Simulation summary

## W interstitial within a freestanding 2H-WSe2 monolayer
rev-vdW-DF2 results
remark: the same atoms are lower as another defect; not checked against measurements
zero-charge defect formation energy, bcc tungsten metal reservoir: 5.59 eV
neutral-state formation energy at the W-rich chemical potential limit: 5.59 eV
neutral-state formation energy at the Se-rich chemical potential limit: 7.07 eV

## free-standing h-BN monolayer with an Sb adatom
HSE06 hybrid DFT results
remark: lacks dispersion, which matters here; not checked against measurements
neutral defect formation energy relative to bulk Sb: 2.48 eV

## interstitial Co inside the layer in free-standing monolayer 2H-WS2
r2SCAN+rVV10 results
remark: the same atoms are lower as another defect; not checked against measurements
neutral-defect formation energy with μ_Co from hcp Co: 5.69 eV

## free-standing 2H-MoTe2 monolayer with Co at the Te site
rev-vdW-DF2 results
remark: a lower bound, as the guest's own compounds aren't counted; not checked against measurements
E_form (neutral, Mo-rich, hcp Co reservoir): 2.80 eV
E_form (neutral, Te-rich, hcp Co reservoir): 3.07 eV

## N-on-S substitutional defect in suspended monolayer 2H-MoS2 subjected to 4% equibiaxial tension
r2SCAN+rVV10 results
remark: not checked against measurements
ΔH_f of the neutral defect from N2 gas and α-S: 2.14 eV

## an adatom of H on free-standing monolayer 2H-MoSe2
rev-vdW-DF2 results
remark: the same atoms are lower as another defect; not checked against measurements
defect formation energy in the neutral charge state, with the chemical potential set by H2 gas: 1.76 eV